Calculated properties

[r2SCAN meta-GGA] L21-AlTiNi2: average formation energy E_f for a vacancy set = 1.48 eV